DFT results

Formula; System; Functional; Remark; Result
a Ga dangling bond (backed by two As and one O) with added NH2 near the interface of Al2O3 on cation-terminated In0.5Ga0.5As(001); 0.4 Å into the In0.5Ga0.5As from interface 1, the upper cation-terminated (001) face of In0.5Ga0.5As against Al2O3; DFT-r2SCAN; "one site in one model; this method missed its lab check"; "N-H bond length (charge state 0) 1.017 Å; harmonic N-H stretch wavenumber (charge state 0) 3468 cm-1; anharmonic N-H stretch wavenumber (charge state 0) 3310 cm-1; harmonic N-D stretch wavenumber (charge state 0) 2534 cm-1; anharmonic N-D stretch wavenumber (charge state 0) 2449 cm-1"
H-decorated N dangling bond with two Si neighbours near the interface of Si3N4 on the polar surfaces of GaN; 1.8 Å into amorphous Si3N4 from interface 2 (N face, (000-1), of GaN); DFT-r2SCAN; "one site in one model; this method missed its lab check"; "N-H bond length (charge state 0) 1.028 Å; harmonic N-H stretch wavenumber (charge state 0) 3339 cm-1; anharmonic N-H stretch wavenumber (charge state 0) 3176 cm-1; harmonic N-D stretch wavenumber (charge state 0) 2440 cm-1; anharmonic N-D stretch wavenumber (charge state 0) 2353 cm-1"
an O vacancy with added H near the interface of nitrided SiO2 on the polar faces of 4H-SiC; 0.6 Å into the amorphous SiO2 from interface 2, the C face, (000-1), of 4H-SiC against nitrided SiO2; DFT-r2SCAN; "one site in one model; the passivant doesn't stay bonded at the defect; this method missed its lab check"; "N-H bond length (charge state +1) 1.032 Å; harmonic N-H stretch wavenumber (charge state +1) 3309 cm-1; anharmonic N-H stretch wavenumber (charge state +1) 3156 cm-1; harmonic N-D stretch wavenumber (charge state +1) 2418 cm-1; anharmonic N-D stretch wavenumber (charge state +1) 2336 cm-1"